Computed values

When a Ga atom (bonded to 4 O; to 5 O without the defect; 2.80 Å from the defect) at an O vacancy holding two H (charge +2; as one H on metal and a hydroxyl; the missing O was bonded to 1 Ga and 2 Zn; nearest metals Ga at 2.1 Å, Zn at 2.2 Å, Zn at 2.5 Å, Zn at 3.3 Å and Ga at 3.9 Å) in underdense amorphous InGaZnO4 of density 5.53 g/cm³ is calculated with LAK on r²SCAN geometries (remark: such values missed their lab check; a learned potential made the glass), the nuclear quadrupole coupling constant C_Q of ⁷¹Ga is 19.7 MHz.

When a Ga atom (bonded to 4 O; 3.81 Å from the defect) at an O vacancy holding two H (charge +2; as one H on metal and a hydroxyl; the missing O was bonded to 3 Ga; nearest metals Ga at 1.8 Å, Ga at 1.9 Å, Ga at 2.4 Å, Ga at 3.1 Å and Ga at 3.5 Å) in am-Ga2O3 is calculated with r²SCAN (remark: such values missed their lab check; a learned potential made the glass), the nuclear quadrupole coupling constant C_Q of ⁷¹Ga is 13.2 MHz and the electric-field-gradient (EFG) asymmetry η is 0.48.